Simulation summary

Crystal  Symmetry  System  Functional  Result
ordered Hf0.5Zr0.5Se2  C2/m  uniaxial [100] strain of -1%  PBE+D3(BJ)  maximum first-shell bond length around selenium 2.685 Å; average transverse strain 0.196 %
ordered SnS0.8Se0.2  Immm  biaxially strained by -1% in the (001) plane  PBE  maximum first-shell bond length around selenium 3.004 Å; out-of-plane strain ε⊥ for the (001) orientation 0.726 %
TlGaSeTe  Fmmm  -  PBEsol  maximum first-shell bond length around selenium 2.457 Å
Sn6S5Se  Amm2  under 1 GPa  PBEsol  maximum first-shell bond length around selenium 2.933 Å; ΔV/V0 -2.216 %
MgCd3S2Se2  Amm2  biaxially strained by +1.2% in the (010) plane  PBEsol  maximum first-shell bond length around selenium 2.626 Å; out-of-plane strain ε⊥ for the (010) orientation -1.182 %
PdSeS  Pca21  biaxially strained by -2% in the (001) plane  rev-vdW-DF2  maximum first-shell bond length around selenium 2.458 Å; out-of-plane strain ε⊥ for the (001) orientation 4.909 %
SnGe3SSe3  Pmm2  -  PBEsol  maximum first-shell bond length around selenium 3.086 Å
TeSe5  C2  under 3 GPa  PBE  maximum first-shell bond length around selenium 2.678 Å; ΔV/V0 -15.54 %
MoSSe  Cm  under 1 GPa  PBE+D3(BJ)  maximum first-shell bond length around selenium 2.526 Å; ΔV/V0 -1.892 %
ordered MoSe0.25Te1.75  Pm  biaxially strained by -2.4% in the (001) plane  rev-vdW-DF2  maximum first-shell bond length around selenium 2.550 Å; out-of-plane strain ε⊥ for the (001) orientation 1.285 %
MnSbSe2I  C2/m  +3% biaxial strain in the (001) plane  PBE  maximum first-shell bond length around selenium 2.889 Å; out-of-plane strain ε⊥ for the (001) orientation -2.088 %
SnPbGe2Se4  Pm  biaxially strained by +1.5% in the (001) plane  rVV10  maximum first-shell bond length around selenium 3.517 Å; out-of-plane strain ε⊥ for the (001) orientation -0.809 %